Calculated properties

compound; symmetry; case; functional; remark; result
F interstitial in amorphous Ga₂O₃; -; fluoride site at q = -1, F–Ga bond lengths 1.83 and 2.23 Å, Fermi level at the CBM, referenced to ½F₂; HISS; "a learned potential made the glass; not checked against measurements; one site in one model"; E^f (q = -1) -4.64 eV
amorphous indium gallium zinc oxide with an atomic ratio of In:Ga:Zn = 1:2:1; -; "O atom (bonded to 1 In and 2 Ga; 1.95 Å from the defect) at interstitial H (charge +1; as a hydroxyl; nearest metals Zn at 2.3 Å, Ga at 2.5 Å, In at 2.7 Å, Zn at 2.8 Å and Ga at 3.0 Å)"; r²SCAN; "such values missed their lab check; a learned potential made the glass; includes a lasting rearrangement of the glass"; "¹⁷O C_Q 4.29 MHz; η (EFG) 0.72"
hydroxylated m-ZrO₂(1̄11) with 4.5 bridging OH/nm²; -; "reaction O-[C3H9Si]* + Ru(EtCp)2 → O-Ru(EtCp)* + [C3H9Si]EtCp (Ru(EtCp)2 = bis(ethylcyclopentadienyl)ruthenium) at a full inhibitor layer of (dimethylamino)trimethylsilane (bound by SiMe3(NMe2) + H* → SiC3H9* + C2H7N; 3.0 per nm²), 1.33 nm² supercell, gas pressure 10 Pa"; transition-state theory on optB88-vdW//r²SCAN+rVV10; "not checked against measurements; from a constrained structure, not a true saddle; with estimated vibrations"; log10 k_fwd (k_fwd in s⁻¹, adsorbed reactant) at 250 °C -46.4
first transition state in the aqueous oxidation of the Ga-As bond of Ga(OH)2(H2O)-AsH2 (a cluster model of GaAs) by H2O2; -; "2 further explicit waters, etchant at 1 mol/L, multistep oxidation; at this point: As-O forms, O-O breaks and 2 H transfers"; ωB97M-V/SMD//B3LYP-D4; probably too high, as this functional overestimates saddles with a long O-O bond; "WBI of the Ga–As bond to the leaving group 0.90; net atomic charge of the gallium centre from intrinsic atomic orbitals 1.12 e; leaving As atom charge (IAO) 0.05 e"
amorphous In-Ga-O with In:Ga = 1:1; -; "O atom (bonded to 1 In and 2 Ga; 2.96 Å from the defect) at interstitial H (charge -1; as H on metal; nearest metals Ga at 1.7 Å, In at 2.0 Å, Ga at 2.7 Å, In at 3.3 Å and In at 3.3 Å)"; r²SCAN; "not checked against measurements; a learned potential made the glass; usually not the lowest form at this charge; without the cell's charged background, about 0.2 eV higher per unit of positive charge; with the core hole its sign may differ"; "initial-state O 1s core-level binding energy shift relative to the O average in the defect-free film -0.08 eV; defect-induced initial-state shift in the O 1s binding energy of the same atom -0.04 eV"
gaseous WF4; -; name: tungsten tetrafluoride; ωB97M-V//ωB97X-D3(BJ); -; "W 5d character of the added electron's orbital in the geometry-optimised anion 79 %; F 2p character of the added electron's orbital in the geometry-optimised anion 15 %; RMS radius of the excess-electron orbital in the relaxed anion 1.3 angstrom"
unimolecular gas-phase decomposition of CH₂(SiH₃)₂ to CH₂SiH₃ + SiH₃; -; parent molecule: 1,3-disilapropane; PBE0-D3(BJ)//ωB97X-D3(BJ); not checked against measurements; dissociation energy at 0 K 3.59 eV
P42/nmc tetragonal Hf₀.₅Zr₀.₅O₂, Al on 6.25% of cation sites, compensating O vacancies on 1.56% of O sites; -; fully relaxed, single Hf₁₅Zr₁₅Al₂O₆₃ SQS; r²SCAN+rVV10; "the tetragonal cell is distorted, and is tetragonal only on average; the cell is held, and may deform if free"; effective polar vibrational mode frequency 201 cm^-1
YNiGa₄; Cmcm; r²SCAN geometry, a < c < b setting; r²SCAN + Boltzmann transport with a constant relaxation time; this method missed its lab check on Hall coefficients for a constant mean free path; "ordinary Hall effect (OHE) coefficient in a weak a-axis magnetic field at 295 K (negative for electrons) 1.59 ×10⁻¹⁰ m³/C; ordinary low-field Hall coefficient RH for B ∥ b at 295 K (negative for electrons) 2.18 ×10⁻¹⁰ m³/C; low-field ordinary RH (295 K, H ∥ c) 2.34 ×10⁻¹⁰ m³/C; ordinary Hall coefficient R0 in the weak-field limit at 295 K, averaged over directions (negative for electron-like carriers) 2.04 ×10⁻¹⁰ m³/C"
hydrogen interstitial defect in a-In-Zn-O, In/Zn = 1/2; -; 156-atom cell, configuration 3; r²SCAN + transition-state theory; "a learned potential made the glass; the activation energy is too high, to judge by measurements"; "log10(D [cm²/s]) (q = +1, T = 100 °C) -20.0; log10(D [cm²/s]) (q = +1, T = 200 °C) -15.9; log10(D [cm²/s]) (q = +1, T = 300 °C) -13.1; log10(D [cm²/s]) (q = +1, T = 400 °C) -11.2"
rearranged form of bare C54-TiSi2(001), after adsorbing 3.8 H per nm²; -; reaction 1/2 H2(g) → H(surface), 1.57 nm² cell; rev-vdW-DF2//r²SCAN+rVV10; not checked against measurements; "mean energy of reaction for building up this coverage from zero -0.14 eV; mean reaction energy between 0.6 nm⁻² and this coverage -0.12 eV"
an isolated pair of neutral Br and Nb atoms; -; lowest electronic state found, relative to the separate atoms; scalar-relativistic MP2; not checked against measurements; "E_int at R = 1.5 Å 19.33 eV; E_int at R = 1.6 Å 11.11 eV; E_int at R = 2 Å -2.066 eV; E_int at R = 2.2 Å -3.695 eV"
baddeleyite-type HfO₂; -; Hf interstitial, charge +3, spin 1/2, about C1 symmetry, nucleus: Hf with 7 O at 2.00 to 2.24 Å, 2.92 Å from the atom with the most spin; HSE; "hardly checked against measurements for such a metal; the orbital term is left out, and may be large; the isotropic part lacks core polarization"; "¹⁷⁷Hf A-tensor eigenvalue of smallest magnitude -2.28 MHz; principal component of A(¹⁷⁷Hf) with the second-largest magnitude -5.52 MHz; ¹⁷⁷Hf A-tensor eigenvalue of largest magnitude -6.45 MHz"
HfCd; P4/nmm; cell and coordinates from the r²SCAN meta-GGA; LAK; -; "G/A (ballistic) across (001) 0.349 ×10¹⁵ S/m²; G/A (ballistic) across (100) 0.429 ×10¹⁵ S/m²; G/A (ballistic) across (110) 0.468 ×10¹⁵ S/m²; G/A (ballistic) across (101) 0.431 ×10¹⁵ S/m²; G/A (ballistic) across (111) 0.472 ×10¹⁵ S/m²"
amorphous indium gallium zinc oxide with an atomic ratio of In:Ga:Zn = 10:1:1; -; "In atom (bonded to 4 O and 1 H; to 5 O without the defect; 1.95 Å from the defect) at an O vacancy holding two H (charge 0; as two H on metals; the missing O was bonded to 3 In; nearest metals In at 1.7 Å, In at 2.3 Å, In at 2.3 Å, In at 3.1 Å and In at 3.6 Å)"; r²SCAN; "such values missed their lab check, which had only other elements; a learned potential made the glass"; "¹¹⁵In nuclear quadrupole coupling constant (C_Q) 251 MHz; η (EFG) 0.67"
the gas-phase ion-pair formation e⁻ + AlMePh → AlMe⁺ + Ph⁻ + e⁻; -; -; ωB97M-V//ωB97X-D3(BJ); not checked against measurements; Eth (thermochemical, 0 K) 8.82 eV
InGaZnO₄; P2/m; N incorporated on the O sublattice next to an O vacancy, ordered cations, at the O sites with nearest neighbours 2 Ga + 2 Zn (d_avg = 1.99 Å) and 2 Ga + 2 Zn (d_avg = 1.99 Å), spin moment 1 μB in the +2 charge state and 0 μB in the +1 charge state, with the +2 state in a metastable geometry; r²SCAN; "the pair isn't bound at some charges; one charge would lose its carrier to a band; such values missed their lab check"; "effective phonon energy ħΩ in charge state +2, along the +2/+1 configuration coordinate 25 meV; ΔE_rel at q = +1, initial geometry q = +2 0.68 eV; Huang-Rhys parameter for charge state +1, from the relaxed geometry of charge state +2 18; effective phonon energy ħΩ in charge state +1, along the +2/+1 configuration coordinate 30 meV; emission linewidth at 0 K for electron capture by the +2 charge state 0.42 eV"
bixbyite In₂O₃; Ia3̄; Os incorporated on the In sublattice, lowest-energy structure taken separately for each charge; DD-r²SCAN; not checked against measurements; "(+2/+1) CTL above the VBM 2.55 eV; ∂(ε(+2/+1) − E_VBM)/∂P -10 meV/GPa; pressure coefficient of the (+2/+1) transition level relative to the conduction band, as depth below the CBM 46 meV/GPa"
CH₃CH(CH₃)OH(ads) on TiN(100) with N/Ti termination; -; -; optB88-vdW//rev-vdW-DF2; the same calculation in rev-vdW-DF2 missed its lab check; "energy of adsorption (negative = exothermic) -0.92 eV; E_f [CH₄(g)/H₂O(g)/H₂(g) reference] 1.20 eV"
interstitial H in a non-crystalline In-Ga-Zn mixed oxide (In:Ga:Zn = 2:2:1 by moles of metal); -; 168-atom model no. 1, EF = E_CBM, chemical potential from ½H₂; DD-PBE0; "a learned potential made the glass; not checked against measurements"; "defect formation energy at the lowest-energy site, q = +1 -0.54 eV; formation energy at the most stable site in charge state -1 (hydride only at charge -1) 0.44 eV"
gaseous AlH2(vinyl); -; -; PBE0-D3(BJ); -; "r(Al-H) between the central atom and the ligand 1.586 angstrom; r(Al-C) between the central atom and the ligand 1.937 angstrom; central Al atomic charge from intrinsic atomic orbitals 0.81 e; central-atom Al charge from Bader charge analysis 2.25 e"
the reaction SiH3Cl* → SiH2Cl* + H* on Ni/Si-terminated NiSi(111); -; -; harmonic transition-state theory on rev-vdW-DF2; "this method missed its lab check on barriers; the saddle is mainly another motion than the bond's breaking"; "base-10 logarithm of the forward reaction rate constant in s⁻¹ at 200 °C 9.8; base-10 logarithm of the forward reaction rate constant in s⁻¹ at 300 °C 10.1; base-10 logarithm of the forward reaction rate constant in s⁻¹ at 400 °C 10.3; log10 of the site-normalized backward rate constant in s⁻¹ at unit coverages, 300 °C 0.1; reactive sticking coefficient at 300 °C (log10) -2.0"
α-cristobalite SiO2(101) with 4.9 single silanols per nm²; -; band of the bend of OH bonded to Hf and Si (one mode per cell) at the reacting site after the step O-HfCl3* + H2O → O-HfCl2(OH)* + HCl (earlier: HfCl4 binds at O-H and loses Cl as HCl), 1.6 nm² cell; r²SCAN+rVV10; "such values missed their lab check in r2SCAN+rVV10; the product may have lower forms"; harmonic vibrational wavenumber ν̃ 1050 cm^-1
the aqueous cleavage of the Si-N bond of Si(NH2)2(OH)-NH2 (a cluster model of silicon nitride) by OH⁻; -; 3 further explicit waters, etchant at 1 mol/L, associative path; ωB97M-V/SMD//B3LYP-D4; "this method missed its lab check; ωB97M-V's Si-N barriers are far below those from measured etch rates"; "gas-phase electronic energy component of the Gibbs free energy of activation at 25 °C -48.4 kJ/mol; continuum solvation contribution to the Gibbs energy of activation at 25 °C 35.3 kJ/mol; zero-point vibrational energy (ZPVE) contribution to the Gibbs energy of activation at 25 °C 18.9 kJ/mol; finite-temperature enthalpy correction to the Gibbs free energy barrier (without ZPVE) at 25 °C -5.8 kJ/mol; −TΔS contribution to ΔG‡ at 25 °C 64.1 kJ/mol"